Relaxed structures from a DFT study of interstitial Na at the threading mixed (a+c) dislocation in GaN (P63mc)

They can include metastable forms and reference structures, such as a clean host or a free molecule. Learned potentials proposed many of the starting structures, and made any amorphous part.

The defect in the dipole's cell (Ga336N336Na, charge -3), relaxed in r2SCAN:
673
Lattice="19.2073 -19.3712 2.4399 18.9034 19.3712 -3.2153 0 0 10.3674" pbc="T T T"
N 13.858 11.926 -1.961
N 21.745 9.212 -1.761
N 17.04 11.963 -1.761
N 23.381 11.99 -1.77
N 20.231 11.972 -1.703
N 15.727 14.813 -1.618
N 18.861 14.754 -1.57
N 21.998 14.757 -1.589
Ga 28.06 7.444 -1.534
Ga 13.746 10.089 -1.431
Ga 26.476 10.158 -1.375
N 20.678 17.539 -1.378
N 17.51 17.572 -1.364
Ga 15.332 7.261 -1.328
Ga 26.628 4.712 -1.188
Ga 24.932 7.421 -1.224
Ga 16.939 10.098 -1.198
Ga 23.33 10.154 -1.168
Ga 15.415 12.932 -1.166
Ga 24.973 12.913 -1.167
Ga 18.571 7.338 -1.117
Ga 21.774 7.386 -1.089
Ga 20.151 10.125 -1.109
Ga 23.505 4.655 -0.987
Ga 18.634 12.89 -1.046
Ga 21.821 12.903 -1.047
Ga 20.335 4.61 -0.936
Ga 17.289 15.685 -0.884
Ga 20.443 15.671 -0.873
Ga 32.181 1.215 -0.668
Ga 22.269 1.871 -0.706
Ga 19.117 18.45 -0.658
Ga 35.342 0.953 -0.61
N 32.581 4.776 -0.387
N 7.096 4.646 -0.265
Ga 12.848 0.54 -0.131
Ga 34.169 3.755 -0.131
N 10.371 4.576 -0.088
Ga 9.891 0.845 0.043
N 8.878 7.4 -0.043
Ga 3.588 0.923 0.079
Ga 6.749 0.918 0.06
N 29.572 4.794 0.226
N 10.555 10.2 0.152
Ga 16.778 -3.8 0.289
Ga 5.461 3.703 0.278
N 12.142 7.304 0.274
Ga 8.669 3.673 0.35
N 28 7.47 0.406
N 13.757 4.386 0.45
Ga 7.227 6.484 0.464
N 13.78 10.115 0.537
N 32.036 -4.678 0.645
Ga 11.94 3.581 0.582
N 15.359 7.248 0.642
N 26.431 10.182 0.568
N 12.213 -4.775 0.722
Ga 31.2 4.046 0.695
Ga 10.441 6.424 0.673
N 24.907 7.422 0.722
Ga 15.406 -6.593 0.817
N 26.597 4.699 0.753
N 18.585 7.319 0.845
N 16.96 10.099 0.767
N 20.149 10.129 0.847
N 23.307 10.166 0.782
N 15.443 12.942 0.806
N 24.93 12.946 0.781
N 10.664 -7.441 0.88
N 17.124 4.491 0.926
Ga 29.625 6.591 0.857
N 21.772 7.377 0.864
Ga 12.107 9.208 0.943
N 18.633 12.91 0.914
N 21.797 12.928 0.906
N 28.623 2.014 1.039
N 20.351 4.582 1.022
N 23.506 4.639 0.962
Ga 28.041 9.266 1.048
Ga 31.489 -6.371 1.071
N 33.529 -1.712 1.071
N 25.428 1.916 1.149
Ga 13.691 6.288 1.068
N 17.254 15.728 1.069
N 20.406 15.71 1.079
N 7.58 -7.39 1.241
Ga 13.853 -4.057 1.178
N 30.289 -0.547 1.245
N 22.285 1.848 1.249
Ga 12.294 -6.588 1.329
N 9.25 -4.67 1.274
N 35.365 1.016 1.349
N 32.22 1.323 1.271
N 15.986 1.646 1.332
N 19.136 1.783 1.294
Ga 28.204 3.834 1.335
Ga 26.519 6.53 1.277
Ga 15.317 9.145 1.271
Ga 24.904 9.245 1.337
Ga 13.757 12.015 1.263
N 19.091 18.495 1.296
N 27.239 -0.764 1.372
Ga 16.973 6.383 1.428
Ga 10.714 -9.246 1.489
N 6.204 -4.61 1.518
Ga 33.296 -3.641 1.516
N 29.083 -3.427 1.516
N 24.152 -0.9 1.488
Ga 20.204 6.445 1.546
Ga 23.382 6.485 1.494
Ga 18.544 9.187 1.451
Ga 21.744 9.221 1.471
Ga 16.989 11.965 1.454
Ga 20.204 11.969 1.524
Ga 23.378 11.987 1.465
N 11.206 -1.988 1.562
N 21.021 -0.955 1.584
Ga 15.564 3.524 1.563
Ga 25.123 3.754 1.607
Ga 21.964 14.744 1.642
Ga 15.574 14.78 1.587
N 8.079 -1.85 1.698
N 14.745 -1.369 1.684
N 17.865 -1.051 1.683
Ga 18.797 3.651 1.719
Ga 21.986 3.703 1.718
Ga 18.792 14.741 1.656
Ga 9.19 -6.509 1.783
N 22.94 -3.705 1.835
N 26.065 -3.656 1.754
N 4.931 -1.83 1.791
Ga 35.156 -0.88 1.801
Ga 32.092 -0.667 1.826
N 12.824 0.57 1.799
Ga 27.085 1.069 1.834
N 34.152 3.85 1.805
Ga 20.643 17.515 1.849
Ga 10.85 -3.826 1.852
Ga 23.925 0.96 1.933
Ga 30.309 1.359 1.89
Ga 17.471 17.528 1.858
N 19.824 -3.748 1.961
Ga 28.915 -1.66 2.005
N 3.616 0.946 2.034
N 6.773 0.943 2.014
N 9.902 0.883 1.994
Ga 20.773 0.914 2.013
N 23.084 -14.724 2.133
N 21.607 -6.495 2.13
N 24.799 -6.469 2.079
Ga 17.643 0.836 2.07
Ga 33.831 1.987 2.108
N 19.912 -14.728 2.197
N 24.839 -11.968 2.249
N 23.271 -9.234 2.226
N 28.07 -6.428 2.203
N 16.75 -3.883 2.224
Ga 7.799 -3.708 2.15
Ga 25.809 -1.786 2.166
Ga 14.646 0.581 2.234
N 5.485 3.723 2.237
N 21.638 -11.987 2.261
N 20.095 -9.257 2.333
N 26.497 -9.2 2.296
N 18.468 -6.544 2.338
Ga 4.682 -3.69 2.289
Ga 22.662 -1.837 2.273
N 8.696 3.702 2.312
N 16.79 -14.672 2.381
N 18.483 -11.98 2.423
Ga 27.828 -4.478 2.436
Ga 19.518 -1.882 2.382
Ga 12.874 -1.392 2.397
Ga 9.717 -1 2.394
N 7.246 6.493 2.424
Ga 24.589 -4.581 2.531
Ga 16.373 -2.037 2.506
Ga 3.379 -0.92 2.526
Ga 6.544 -0.926 2.474
N 11.963 3.597 2.534
N 31.09 3.799 2.512
Ga 19.624 -18.456 2.558
N 16.946 -9.264 2.602
Ga 21.446 -4.626 2.616
N 10.474 6.431 2.639
Ga 21.49 -15.685 2.737
N 15.35 -11.943 2.743
Ga 11.564 1.706 2.722
Ga 8.395 1.826 2.742
Ga 5.228 1.857 2.733
Ga 18.346 -15.69 2.844
Ga 23.241 -7.369 2.783
Ga 26.467 -7.296 2.826
N 15.345 -6.566 2.755
Ga 18.368 -4.689 2.818
Ga 2.058 1.846 2.758
N 29.561 6.548 2.794
Ga 20.074 -12.926 2.937
Ga 23.239 -12.902 2.852
Ga 21.708 -10.155 2.915
Ga 24.893 -10.111 2.891
Ga 20.089 -7.417 2.911
Ga 32.693 4.688 2.855
N 12.141 9.186 2.917
Ga 28.106 -10.089 3.049
N 13.802 -9.246 3
N 31.442 -6.372 3.005
N 13.73 -3.781 2.995
Ga 7.113 4.627 2.957
N 13.75 6.286 3.046
N 27.992 9.245 2.988
Ga 18.562 -10.174 3.101
Ga 10.369 4.542 3.124
Ga 16.948 -12.904 3.17
N 12.222 -11.899 3.183
Ga 16.975 -7.449 3.213
Ga 29.743 -7.248 3.215
N 26.464 6.495 3.22
Ga 8.866 7.404 3.173
N 15.374 9.116 3.239
N 13.866 11.943 3.222
N 12.23 -6.53 3.268
Ga 15.317 -4.729 3.312
N 28.108 3.759 3.271
N 24.879 9.232 3.282
Ga 15.427 -10.155 3.436
N 10.657 -9.209 3.43
N 33.278 -3.531 3.449
N 17.008 6.357 3.392
N 23.351 6.458 3.443
N 18.574 9.172 3.41
N 21.746 9.21 3.423
Ga 10.514 10.24 3.361
N 17.054 11.951 3.42
N 23.383 11.989 3.414
N 15.54 3.515 3.516
Ga 29.713 4.742 3.471
N 20.201 6.42 3.503
Ga 12.091 7.306 3.482
N 20.236 11.969 3.48
N 15.789 14.775 3.54
Ga 13.845 -12.819 3.584
N 25.058 3.714 3.551
Ga 28.06 7.444 3.65
N 18.878 14.749 3.612
N 22.004 14.756 3.594
Ga 13.853 -7.454 3.66
N 9.13 -6.465 3.726
N 18.766 3.616 3.679
N 21.938 3.664 3.672
Ga 13.782 4.422 3.68
N 10.752 -3.741 3.786
N 35.15 -0.821 3.756
N 32.102 -0.618 3.771
N 27.017 1.045 3.787
N 30.269 1.317 3.834
Ga 13.744 10.099 3.751
Ga 26.476 10.158 3.808
N 20.682 17.538 3.805
N 17.517 17.568 3.819
Ga 12.284 -10.118 3.858
N 23.855 0.917 3.888
Ga 15.331 7.264 3.856
Ga 12.365 -4.732 3.969
Ga 31.479 -4.361 3.988
N 28.82 -1.618 3.952
N 17.593 0.791 4.02
N 20.713 0.866 3.966
Ga 26.627 4.713 3.995
Ga 24.932 7.421 3.96
Ga 16.944 10.091 3.987
Ga 23.331 10.153 4.016
Ga 15.442 12.906 4.023
Ga 24.975 12.913 4.017
Ga 10.73 -7.424 4.125
N 7.733 -3.658 4.095
N 25.723 -1.83 4.122
N 33.84 2.068 4.06
Ga 17.092 4.544 4.14
Ga 18.572 7.336 4.067
Ga 21.775 7.385 4.095
Ga 20.152 10.123 4.074
Ga 18.643 12.886 4.138
Ga 21.824 12.902 4.137
N 4.633 -3.648 4.238
N 22.587 -1.889 4.226
N 14.607 0.549 4.167
Ga 20.334 4.609 4.247
Ga 23.503 4.656 4.195
N 19.453 -1.941 4.335
Ga 33.498 -1.771 4.297
N 12.82 -1.325 4.332
Ga 28.576 2.067 4.268
Ga 17.321 15.681 4.306
Ga 20.453 15.67 4.311
N 27.671 -4.596 4.389
N 6.491 -0.879 4.429
N 9.66 -0.949 4.353
Ga 25.407 1.94 4.376
N 19.652 -18.42 4.514
Ga 7.605 -7.393 4.482
Ga 9.28 -4.696 4.518
N 24.518 -4.633 4.482
N 16.364 -2.12 4.455
N 3.338 -0.877 4.48
Ga 30.276 -0.583 4.504
Ga 32.175 1.223 4.49
Ga 19.118 1.824 4.52
Ga 22.267 1.871 4.477
Ga 19.123 18.45 4.526
N 21.372 -4.677 4.564
Ga 27.237 -0.754 4.597
Ga 35.34 0.955 4.571
Ga 15.971 1.724 4.554
N 21.51 -15.663 4.691
N 23.198 -7.398 4.737
Ga 29.229 -3.459 4.749
Ga 24.15 -0.882 4.718
N 11.503 1.786 4.678
N 2.018 1.888 4.712
N 5.188 1.896 4.688
N 8.358 1.871 4.698
N 18.356 -15.653 4.793
N 23.244 -12.893 4.806
N 24.887 -10.123 4.849
N 26.437 -7.349 4.791
N 18.277 -4.752 4.76
Ga 6.193 -4.626 4.755
Ga 11.155 -2.075 4.797
Ga 21.011 -0.922 4.813
N 32.584 4.78 4.796
N 20.066 -12.911 4.886
N 21.685 -10.16 4.866
N 20.03 -7.443 4.859
Ga 8.047 -1.882 4.926
Ga 14.723 -1.284 4.923
Ga 17.853 -0.991 4.906
N 7.096 4.646 4.919
N 18.522 -10.175 5.046
N 28.128 -10.105 5.017
Ga 26.112 -3.632 4.993
Ga 4.9 -1.851 5.02
N 16.922 -12.876 5.112
Ga 22.943 -3.677 5.066
Ga 12.848 0.54 5.052
Ga 34.17 3.756 5.051
N 10.371 4.576 5.096
N 8.878 7.401 5.141
N 16.899 -7.481 5.155
N 29.763 -7.268 5.189
N 15.19 -4.822 5.248
Ga 19.823 -3.71 5.196
Ga 9.891 0.845 5.227
Ga 6.749 0.918 5.244
Ga 18.095 -17.52 5.263
Ga 24.795 -6.421 5.301
Ga 3.588 0.923 5.263
N 10.554 10.202 5.335
Ga 19.962 -14.764 5.431
Ga 23.118 -14.748 5.362
N 15.372 -10.165 5.376
Ga 21.616 -6.464 5.361
Ga 28.041 -6.34 5.42
N 29.569 4.799 5.408
N 13.787 -12.836 5.522
Ga 21.671 -11.993 5.494
Ga 24.852 -11.966 5.475
Ga 23.284 -9.213 5.455
Ga 26.489 -9.169 5.517
Ga 16.777 -3.8 5.472
Ga 5.461 3.703 5.462
Ga 8.669 3.673 5.534
N 12.142 7.305 5.457
Ga 16.863 -14.727 5.62
Ga 20.127 -9.246 5.569
N 13.775 -7.487 5.6
Ga 18.494 -6.515 5.578
N 13.756 4.386 5.633
Ga 7.227 6.484 5.647
N 27.999 7.472 5.589
Ga 18.537 -11.999 5.661
N 13.78 10.113 5.718
N 12.221 -10.14 5.797
Ga 16.997 -9.274 5.844
N 32.02 -4.6 5.811
Ga 11.94 3.581 5.765
N 15.359 7.248 5.825
N 26.431 10.183 5.752
N 12.214 -4.775 5.906
Ga 31.2 4.062 5.876
N 26.597 4.699 5.937
Ga 10.44 6.423 5.857
N 24.906 7.422 5.906
Ga 15.42 -11.978 5.984
Ga 15.406 -6.593 6
Ga 29.624 6.595 6.041
N 18.584 7.319 6.029
N 21.771 7.379 6.048
N 16.959 10.1 5.952
N 20.149 10.129 6.031
N 23.307 10.166 5.966
N 15.443 12.944 5.993
N 24.93 12.947 5.965
N 10.664 -7.441 6.063
N 17.123 4.491 6.109
N 23.503 4.643 6.144
Ga 12.107 9.207 6.127
N 18.633 12.91 6.097
N 21.797 12.928 6.09
Ga 13.861 -9.278 6.244
Ga 31.511 -6.33 6.222
N 28.621 2.01 6.222
N 20.35 4.582 6.206
Ga 28.041 9.267 6.232
N 33.538 -1.716 6.26
N 25.415 1.928 6.33
Ga 13.69 6.287 6.252
N 17.25 15.726 6.257
N 20.405 15.709 6.264
Ga 12.291 -11.941 6.426
N 7.581 -7.39 6.424
Ga 13.853 -4.057 6.361
N 30.306 -0.588 6.449
N 32.221 1.344 6.442
N 22.28 1.85 6.432
Ga 13.76 12.006 6.449
Ga 12.295 -6.588 6.512
N 9.251 -4.67 6.457
N 27.177 -0.721 6.537
N 35.365 1.017 6.533
N 15.985 1.646 6.515
N 19.133 1.783 6.477
Ga 28.206 3.837 6.517
Ga 26.519 6.531 6.461
Ga 15.317 9.144 6.455
Ga 24.904 9.246 6.52
N 19.091 18.495 6.479
N 28.906 -3.347 6.636
Ga 16.972 6.383 6.611
Ga 18.543 9.188 6.635
Ga 16.989 11.967 6.643
Ga 23.378 11.987 6.649
Ga 10.714 -9.247 6.673
N 6.206 -4.611 6.701
Ga 33.438 -3.69 6.66
N 11.206 -1.988 6.746
N 24.134 -0.895 6.669
Ga 15.563 3.524 6.747
Ga 20.203 6.446 6.731
Ga 23.38 6.487 6.678
Ga 21.744 9.222 6.655
Ga 20.204 11.97 6.709
N 21.014 -0.954 6.767
Ga 25.118 3.763 6.791
Ga 18.791 14.74 6.844
Ga 21.963 14.744 6.827
Ga 15.565 14.786 6.803
N 26.032 -3.65 6.943
N 8.079 -1.85 6.882
N 14.744 -1.369 6.867
N 17.862 -1.051 6.867
Ga 18.796 3.651 6.903
Ga 21.984 3.704 6.902
Ga 9.19 -6.509 6.967
Ga 10.851 -3.826 7.035
N 22.927 -3.704 7.018
N 4.933 -1.83 6.975
Ga 35.171 -0.879 6.987
Ga 32.153 -0.566 7.002
N 12.823 0.57 6.982
Ga 27.064 1.101 7.025
N 34.153 3.855 6.988
Ga 17.473 17.528 7.046
Ga 20.644 17.514 7.033
N 19.819 -3.747 7.145
Na 30.98 -3.058 7.132
Ga 23.917 0.965 7.117
Ga 30.304 1.366 7.074
N 18.061 -17.464 7.218
Ga 28.785 -1.575 7.183
N 3.617 0.946 7.218
N 6.773 0.942 7.198
N 9.902 0.883 7.177
Ga 20.769 0.915 7.197
N 23.084 -14.724 7.317
N 21.605 -6.496 7.314
N 24.795 -6.468 7.262
Ga 7.801 -3.708 7.334
Ga 17.641 0.837 7.254
Ga 33.84 1.999 7.296
N 19.912 -14.728 7.381
N 21.639 -11.987 7.445
N 24.84 -11.967 7.433
N 23.27 -9.235 7.41
N 28.064 -6.406 7.388
N 16.748 -3.883 7.408
Ga 25.776 -1.78 7.351
Ga 14.646 0.581 7.418
N 5.485 3.723 7.42
N 20.095 -9.258 7.517
N 26.498 -9.197 7.48
N 18.467 -6.545 7.522
Ga 4.686 -3.69 7.473
Ga 22.65 -1.837 7.458
N 8.696 3.701 7.496
N 16.791 -14.672 7.564
N 18.483 -11.98 7.606
Ga 27.785 -4.464 7.641
Ga 19.513 -1.882 7.566
Ga 12.874 -1.392 7.581
Ga 9.718 -1 7.578
N 7.246 6.492 7.608
Ga 19.624 -18.455 7.741
Ga 24.569 -4.583 7.716
Ga 16.371 -2.038 7.69
Ga 3.381 -0.92 7.71
Ga 6.545 -0.925 7.658
N 11.963 3.596 7.718
N 31.089 3.798 7.689
N 16.946 -9.264 7.786
Ga 21.438 -4.627 7.8
N 10.473 6.429 7.823
Ga 21.49 -15.685 7.921
N 15.351 -11.942 7.926
N 15.345 -6.566 7.939
Ga 11.564 1.706 7.905
Ga 2.059 1.846 7.942
Ga 8.395 1.826 7.926
Ga 5.228 1.857 7.916
Ga 18.346 -15.689 8.027
Ga 23.239 -12.902 8.035
Ga 23.239 -7.371 7.967
Ga 26.466 -7.294 8.007
Ga 18.365 -4.69 8.002
Ga 32.691 4.688 8.041
N 29.561 6.547 7.978
Ga 20.075 -12.926 8.121
Ga 21.708 -10.155 8.099
Ga 24.893 -10.11 8.074
Ga 20.088 -7.417 8.095
Ga 7.113 4.627 8.14
N 12.14 9.18 8.1
Ga 28.106 -10.088 8.233
N 13.802 -9.245 8.184
N 31.452 -6.375 8.169
N 13.729 -3.78 8.179
N 13.75 6.284 8.23
N 27.992 9.244 8.172
Ga 18.562 -10.174 8.285
Ga 10.369 4.541 8.308
Ga 16.948 -12.903 8.354
N 12.222 -11.898 8.367
Ga 16.974 -7.449 8.397
Ga 29.749 -7.249 8.389
N 26.464 6.495 8.404
Ga 8.866 7.403 8.357
N 15.376 9.111 8.422
N 12.23 -6.53 8.452
Ga 15.316 -4.729 8.496
N 28.109 3.757 8.453
N 24.879 9.233 8.466
Ga 10.513 10.235 8.544
Ga 15.428 -10.154 8.62
N 10.657 -9.209 8.614
N 33.275 -3.541 8.604
N 17.009 6.356 8.576
N 23.351 6.458 8.627
N 18.571 9.176 8.595
N 15.541 3.514 8.7
N 25.059 3.713 8.736
Ga 29.714 4.741 8.657
N 20.2 6.422 8.686
Ga 12.091 7.302 8.666
Ga 13.846 -12.815 8.767
Ga 13.853 -7.454 8.844
N 9.129 -6.465 8.909
N 35.151 -0.824 8.94
N 32.107 -0.62 8.944
N 18.767 3.616 8.862
N 21.939 3.665 8.856
Ga 13.782 4.421 8.864
Ga 12.283 -10.117 9.042
N 10.752 -3.741 8.97
N 27.022 1.04 8.977
N 30.274 1.322 9.012
N 28.831 -1.629 9.133
N 20.715 0.866 9.15
N 23.857 0.918 9.072
Ga 12.365 -4.732 9.153
N 17.594 0.791 9.204
N 33.84 2.065 9.245
Ga 10.73 -7.424 9.309
Ga 31.527 -4.466 9.255
N 7.733 -3.658 9.279
N 25.73 -1.825 9.308
Ga 17.093 4.543 9.324
N 4.632 -3.648 9.422
N 22.59 -1.888 9.411
N 14.607 0.549 9.351
N 19.455 -1.94 9.519
Ga 33.5 -1.778 9.48
N 12.82 -1.325 9.516
N 9.66 -0.949 9.536
Ga 28.579 2.067 9.456
N 27.697 -4.58 9.595
N 16.365 -2.12 9.639
N 6.491 -0.879 9.613
Ga 25.411 1.937 9.565
N 19.652 -18.42 9.697
Ga 7.605 -7.392 9.666
Ga 9.279 -4.696 9.702
N 21.375 -4.676 9.749
N 24.522 -4.632 9.667
N 3.338 -0.877 9.664
Ga 30.273 -0.571 9.681
Ga 15.971 1.723 9.738
Ga 19.119 1.824 9.704
Ga 27.251 -0.766 9.807
N 21.51 -15.662 9.875
N 23.199 -7.398 9.921
N 18.278 -4.752 9.945
Ga 6.193 -4.625 9.939
Ga 24.154 -0.881 9.905
N 11.503 1.786 9.862
N 2.019 1.888 9.896
N 5.188 1.896 9.871
N 8.358 1.871 9.882
N 18.357 -15.653 9.977
N 23.244 -12.892 9.99
N 21.685 -10.159 10.05
N 24.887 -10.123 10.033
N 20.031 -7.442 10.042
N 26.439 -7.348 9.973
Ga 29.289 -3.481 9.999
Ga 11.156 -2.075 9.981
Ga 21.013 -0.922 9.997
N 20.066 -12.911 10.07
Ga 8.047 -1.882 10.11
Ga 14.723 -1.284 10.107
Ga 17.854 -0.991 10.09
N 18.522 -10.174 10.23
N 28.127 -10.107 10.2
Ga 26.117 -3.63 10.175
Ga 4.9 -1.851 10.204
N 16.922 -12.875 10.296
N 16.899 -7.481 10.339
Ga 22.946 -3.676 10.251
Ga 18.098 -17.519 10.447
N 29.765 -7.277 10.363
N 15.19 -4.822 10.432
Ga 19.825 -3.71 10.38
Ga 23.118 -14.748 10.546
Ga 21.616 -6.464 10.545
Ga 24.797 -6.422 10.486
Ga 19.962 -14.764 10.615
N 15.371 -10.165 10.56
Ga 23.284 -9.212 10.64
Ga 28.047 -6.348 10.604
N 13.786 -12.836 10.706
Ga 21.671 -11.993 10.678
Ga 24.852 -11.966 10.658
Ga 26.49 -9.169 10.701
Ga 16.865 -14.725 10.804
Ga 18.537 -11.998 10.845
Ga 20.127 -9.245 10.753
N 13.775 -7.487 10.784
Ga 18.495 -6.515 10.762
N 12.221 -10.14 10.98
Ga 16.998 -9.274 11.028
Ga 15.42 -11.978 11.168
Ga 13.861 -9.278 11.427
Ga 12.29 -11.941 11.61
N 18.061 -17.465 12.401
